At the SevenNet-0 (machine-learned potential) level, RuCo3 (space group Cmc2_1) shows a lowest q = 0 optical phonon frequency ν_opt (minus sign if imaginary) of 94.01 cm^-1.

According to mBJ+SOC, Cd3HgS2Se2 (space group Pmm2) has a hole eff. mass (directional harmonic avg.) of 0.419 m₀.

At the HSE level, TiGe (space group F-43m) shows a computed bandgap energy of 0.71 eV.

At the AM05 level, Sn4CuAu3 (space group P-3m1) (-2% isotropic strain within the (0001) plane) shows a volume per atom of 21.2 Å³ per atom.